Formula & Space group & Functional & Result \\
\hline
Cu1 N3 Si2 & #36 & DFT-r2SCAN & bulk modulus B$_{0}$ 145 GPa \\
Bi2 S2 Te1 & #160 & r2SCAN+rVV10 & modulus of elasticity in shear 21 GPa; E-modulus 52 GPa \\